Computed values

Formula	System	Method	Remark	Result
gas-phase reaction CH3C(O)OH + Si(OH)3(Si(OH)3) → SiH(OH)3 + Si(OH)3(OC(O)(CH3))	second reactant: a molecular model of an oxygen vacancy, which is an Si-Si bond; surface modeled: silica	ωB97X-D3(BJ)	-	H-Si distance (new bond, first product) 1.48 Å; MBO of the newly formed H–Si bond in product 1 0.96; length of the new silicon–oxygen bond in the second reaction product 1.70 Å; Mayer bond order of the new Si-O bond in the second product 1.05; Hirshfeld charge on Si in the second product 0.58 e
the gas-phase reaction Ru(C2H5)Cp(CO) + SiH(OSiH3)3 → RuH(Si(OSiH3)3)(C2H5)Cp(CO)	second reactant: a molecular model of a hydride; surface modeled: silica	ωB97X-D3(BJ)	the bond is only partly broken in the product	internuclear distance R(H-Si) of the ruptured bond in the reaction product 1.92 Å; Mayer bond order (MBO) of the cleaved H–Si bond in the product 0.27; length of the newly formed Ru–H bond in the product 1.60 Å; Mayer bond order of the product's new ruthenium–hydrogen bond 0.62; length of the newly formed Ru–Si bond in the product 2.33 Å; Mayer bond order of the product's new ruthenium–silicon bond 0.82
addition channel of the gas-phase MoO₂I₂ + SiH₄ reaction leading to Mo(SiH₃O)(OH)I₂	-	ωB97X-D3(BJ)	-	internuclear distance R(H-Si) of the ruptured bond in the reaction product 4.89 Å; Mayer bond order (MBO) of the cleaved H–Si bond in the product 0.00; length of the newly formed H–O bond in the product 0.97 Å; Mayer bond order of the product's new hydrogen–oxygen bond 0.93; length of the newly formed Si–O bond in the product 1.67 Å; Mayer bond order of the product's new silicon–oxygen bond 0.98
transition state for the gas-phase addition reaction WO₂Cl₂ + SiH₄ → WO(SiH₃)(OH)Cl₂	along the singlet reaction coordinate	ωB97X-D3(BJ)	-	breaking H–Si bond length 1.88 Å; H-Si Mayer bond order (breaking bond) 0.30; W-Si distance (forming bond) 2.74 Å; Mayer bond index for the forming W-Si bond 0.62; H-O distance (forming bond) 1.27 Å; Mayer bond index for the forming H-O bond 0.39
the gas-phase reaction C6H5NH2 + Si(OH)3(Si(OH)3) → SiH(OH)3 + Si(OH)3(NHC6H5)	second reactant: a molecular model of an oxygen vacancy, which is an Si-Si bond; surface modeled: silica	ωB97X-D3(BJ)	-	H-Si distance (new bond, first product) 1.48 Å; MBO of the newly formed H–Si bond in product 1 0.96; length of the new silicon–nitrogen bond in the second reaction product 1.71 Å; Mayer bond order of the new Si-N bond in the second product 1.13; Hirshfeld charge on Si in the second product 0.55 e
the transition state of the gas-phase addition MoO2Br2 + SiH4 → Mo(SiH3O)(OH)Br2	singlet path	ωB97X-D3(BJ)	-	breaking H–Si bond length 1.79 Å; H-Si Mayer bond order (breaking bond) 0.43; H-O distance (forming bond) 1.25 Å; Mayer bond index for the forming H-O bond 0.45; Si-O distance (forming bond) 1.98 Å; Mayer bond index for the forming Si-O bond 0.58
gas-phase silylation SiH2Cl2 + SiH2Cl2 → SiHCl2SiHCl2 + H2	-	ωB97X-D3(BJ)	-	H-Si distance (reacting bond in the reactant) 1.47 Å; H-Si Mayer bond order (reacting bond in the reactant) 0.94; Hirshfeld charge on the Si in the reactant 0.35 e
gas-phase reaction H2O + Si(OH)3(Si(OH)3) → SiH(OH)3 + Si(OH)4	second reactant: a molecular model of an oxygen vacancy, which is an Si-Si bond; surface modeled: silica	ωB97X-D3(BJ)	-	H-Si distance (new bond, first product) 1.48 Å; MBO of the newly formed H–Si bond in product 1 0.96; length of the new silicon–oxygen bond in the second reaction product 1.64 Å; Mayer bond order of the new Si-O bond in the second product 1.25; Hirshfeld charge on Si in the second product 0.57 e
addition channel of the gas-phase RuO₄ + SiH₄ reaction leading to RuO₂(SiH₃O)(OH)	-	ωB97X-D3(BJ)	-	internuclear distance R(H-Si) of the ruptured bond in the reaction product 3.79 Å; Mayer bond order (MBO) of the cleaved H–Si bond in the product 0.00; length of the newly formed H–O bond in the product 0.97 Å; Mayer bond order of the product's new hydrogen–oxygen bond 0.93; length of the newly formed Si–O bond in the product 1.67 Å; Mayer bond order of the product's new silicon–oxygen bond 1.02
the transition state of the gas-phase addition MoO2F2 + SiH4 → MoO(SiH3)(OH)F2	singlet path	ωB97X-D3(BJ)	-	breaking H–Si bond length 1.91 Å; H-Si Mayer bond order (breaking bond) 0.26; Mo-Si distance (forming bond) 2.72 Å; Mayer bond index for the forming Mo-Si bond 0.71; H-O distance (forming bond) 1.25 Å; Mayer bond index for the forming H-O bond 0.42